Relaxed structures from a DFT study of CCO adsorbed on Rh(100)

They can include metastable forms and reference structures, such as a clean host or a free molecule. Learned potentials proposed many of the starting structures, and made any amorphous part.

A slab (C2ORh80), relaxed in rev-vdW-DF2 with the first 48 atoms held:
83
Lattice="10.7803 0 0 0 10.7803 0 0 0 25" pbc="T T F"
Rh 0 0 6
Rh 2.695 0 6
Rh 5.39 0 6
Rh 8.085 0 6
Rh 0 2.695 6
Rh 2.695 2.695 6
Rh 5.39 2.695 6
Rh 8.085 2.695 6
Rh 0 5.39 6
Rh 2.695 5.39 6
Rh 5.39 5.39 6
Rh 8.085 5.39 6
Rh 0 8.085 6
Rh 2.695 8.085 6
Rh 5.39 8.085 6
Rh 8.085 8.085 6
Rh 1.347 1.347 7.906
Rh 4.043 1.347 7.906
Rh 6.738 1.347 7.906
Rh 9.433 1.347 7.906
Rh 1.347 4.043 7.906
Rh 4.043 4.043 7.906
Rh 6.738 4.043 7.906
Rh 9.433 4.043 7.906
Rh 1.347 6.738 7.906
Rh 4.043 6.738 7.906
Rh 6.738 6.738 7.906
Rh 9.433 6.738 7.906
Rh 1.347 9.433 7.906
Rh 4.043 9.433 7.906
Rh 6.738 9.433 7.906
Rh 9.433 9.433 7.906
Rh 0 0 9.811
Rh 2.695 0 9.811
Rh 5.39 0 9.811
Rh 8.085 0 9.811
Rh 0 2.695 9.811
Rh 2.695 2.695 9.811
Rh 5.39 2.695 9.811
Rh 8.085 2.695 9.811
Rh 0 5.39 9.811
Rh 2.695 5.39 9.811
Rh 5.39 5.39 9.811
Rh 8.085 5.39 9.811
Rh 0 8.085 9.811
Rh 2.695 8.085 9.811
Rh 5.39 8.085 9.811
Rh 8.085 8.085 9.811
Rh 1.346 1.343 11.731
Rh 4.045 1.345 11.724
Rh 6.739 1.347 11.733
Rh 9.432 1.347 11.728
Rh 1.348 4.043 11.706
Rh 4.052 4.04 11.731
Rh 6.738 4.043 11.741
Rh 9.428 4.041 11.731
Rh 1.345 6.747 11.731
Rh 4.043 6.738 11.733
Rh 6.736 6.736 11.735
Rh 9.43 6.74 11.724
Rh 1.348 9.433 11.741
Rh 4.041 9.431 11.735
Rh 6.737 9.432 11.727
Rh 9.432 9.434 11.733
Rh 2.701 0.003 13.551
Rh 5.39 0 13.554
Rh 8.085 0 13.554
Rh 10.774 0 13.553
Rh 2.696 2.687 13.608
Rh 5.391 2.688 13.55
Rh 8.085 2.689 13.553
Rh 10.77 2.684 13.627
Rh 5.396 5.393 13.556
Rh 8.088 5.396 13.551
Rh 10.772 5.391 13.608
Rh 2.697 8.091 13.556
Rh 5.391 8.086 13.556
Rh 8.085 8.085 13.554
Rh 10.773 8.086 13.55
Rh 2.709 5.404 13.654
C 1.319 4.013 14.5
C 1.948 4.643 15.562
O 2.237 4.933 16.671

A slab (C2ORh80), relaxed in rev-vdW-DF2 with the first 48 atoms held:
83
Lattice="10.7803 0 0 0 10.7803 0 0 0 25" pbc="T T F"
Rh 0 0 6
Rh 2.695 0 6
Rh 5.39 0 6
Rh 8.085 0 6
Rh 0 2.695 6
Rh 2.695 2.695 6
Rh 5.39 2.695 6
Rh 8.085 2.695 6
Rh 0 5.39 6
Rh 2.695 5.39 6
Rh 5.39 5.39 6
Rh 8.085 5.39 6
Rh 0 8.085 6
Rh 2.695 8.085 6
Rh 5.39 8.085 6
Rh 8.085 8.085 6
Rh 1.347 1.347 7.906
Rh 4.043 1.347 7.906
Rh 6.738 1.347 7.906
Rh 9.433 1.347 7.906
Rh 1.347 4.043 7.906
Rh 4.043 4.043 7.906
Rh 6.738 4.043 7.906
Rh 9.433 4.043 7.906
Rh 1.347 6.738 7.906
Rh 4.043 6.738 7.906
Rh 6.738 6.738 7.906
Rh 9.433 6.738 7.906
Rh 1.347 9.433 7.906
Rh 4.043 9.433 7.906
Rh 6.738 9.433 7.906
Rh 9.433 9.433 7.906
Rh 0 0 9.811
Rh 2.695 0 9.811
Rh 5.39 0 9.811
Rh 8.085 0 9.811
Rh 0 2.695 9.811
Rh 2.695 2.695 9.811
Rh 5.39 2.695 9.811
Rh 8.085 2.695 9.811
Rh 0 5.39 9.811
Rh 2.695 5.39 9.811
Rh 5.39 5.39 9.811
Rh 8.085 5.39 9.811
Rh 0 8.085 9.811
Rh 2.695 8.085 9.811
Rh 5.39 8.085 9.811
Rh 8.085 8.085 9.811
Rh 1.347 1.347 11.732
Rh 4.043 1.347 11.735
Rh 6.738 1.347 11.732
Rh 9.433 1.353 11.732
Rh 1.347 4.043 11.735
Rh 4.043 4.043 11.727
Rh 6.738 4.043 11.735
Rh 9.433 4.043 11.74
Rh 1.347 6.738 11.732
Rh 4.043 6.738 11.735
Rh 6.738 6.738 11.732
Rh 9.433 6.732 11.732
Rh 1.353 9.433 11.732
Rh 4.043 9.433 11.74
Rh 6.732 9.433 11.732
Rh 9.433 9.433 11.702
Rh 0.005 0.005 13.607
Rh 2.697 0.005 13.554
Rh 5.389 0.005 13.554
Rh 8.08 0.005 13.607
Rh 0.005 2.696 13.554
Rh 2.696 2.696 13.556
Rh 5.389 2.696 13.556
Rh 8.08 2.696 13.554
Rh 0.005 5.389 13.554
Rh 2.696 5.389 13.556
Rh 5.389 5.389 13.556
Rh 8.08 5.389 13.554
Rh 0.005 8.08 13.606
Rh 2.696 8.08 13.554
Rh 5.389 8.08 13.554
Rh 8.08 8.08 13.606
C 9.433 9.433 14.545
C 9.432 9.423 15.895
O 9.432 9.415 17.058

A slab (C2ORh80), relaxed in rev-vdW-DF2 with the first 48 atoms held:
83
Lattice="10.7803 0 0 0 10.7803 0 0 0 25" pbc="T T F"
Rh 0 0 6
Rh 2.695 0 6
Rh 5.39 0 6
Rh 8.085 0 6
Rh 0 2.695 6
Rh 2.695 2.695 6
Rh 5.39 2.695 6
Rh 8.085 2.695 6
Rh 0 5.39 6
Rh 2.695 5.39 6
Rh 5.39 5.39 6
Rh 8.085 5.39 6
Rh 0 8.085 6
Rh 2.695 8.085 6
Rh 5.39 8.085 6
Rh 8.085 8.085 6
Rh 1.347 1.347 7.906
Rh 4.043 1.347 7.906
Rh 6.738 1.347 7.906
Rh 9.433 1.347 7.906
Rh 1.347 4.043 7.906
Rh 4.043 4.043 7.906
Rh 6.738 4.043 7.906
Rh 9.433 4.043 7.906
Rh 1.347 6.738 7.906
Rh 4.043 6.738 7.906
Rh 6.738 6.738 7.906
Rh 9.433 6.738 7.906
Rh 1.347 9.433 7.906
Rh 4.043 9.433 7.906
Rh 6.738 9.433 7.906
Rh 9.433 9.433 7.906
Rh 0 0 9.811
Rh 2.695 0 9.811
Rh 5.39 0 9.811
Rh 8.085 0 9.811
Rh 0 2.695 9.811
Rh 2.695 2.695 9.811
Rh 5.39 2.695 9.811
Rh 8.085 2.695 9.811
Rh 0 5.39 9.811
Rh 2.695 5.39 9.811
Rh 5.39 5.39 9.811
Rh 8.085 5.39 9.811
Rh 0 8.085 9.811
Rh 2.695 8.085 9.811
Rh 5.39 8.085 9.811
Rh 8.085 8.085 9.811
Rh 1.349 1.338 11.731
Rh 4.045 1.345 11.723
Rh 6.739 1.349 11.735
Rh 9.432 1.347 11.733
Rh 1.348 4.043 11.705
Rh 4.047 4.044 11.731
Rh 6.737 4.043 11.741
Rh 9.423 4.045 11.731
Rh 1.349 6.742 11.731
Rh 4.043 6.738 11.728
Rh 6.737 6.738 11.732
Rh 9.43 6.74 11.724
Rh 1.347 9.432 11.74
Rh 4.043 9.432 11.733
Rh 6.738 9.433 11.727
Rh 9.434 9.434 11.735
Rh 2.702 0 13.55
Rh 5.39 0.001 13.554
Rh 8.084 -0.001 13.556
Rh 2.703 2.694 13.608
Rh 5.386 2.689 13.551
Rh 8.08 2.693 13.556
Rh -0.001 5.397 13.609
Rh 2.707 5.401 13.627
Rh 5.391 5.396 13.553
Rh 8.085 5.397 13.55
Rh 2.701 8.086 13.553
Rh 5.391 8.086 13.554
Rh 8.086 8.085 13.554
Rh 10.774 8.082 13.551
Rh 10.778 10.775 13.557
Rh 10.767 2.68 13.655
C 1.379 4.073 14.5
C 0.749 3.44 15.56
O 0.461 3.148 16.669
